DFT results

With MACE-MPA-0 (machine-learned potential), we obtain for ordered NiSb0.5As0.5 in P-6m2, #187 an atomic volume of 16 Å3/atom.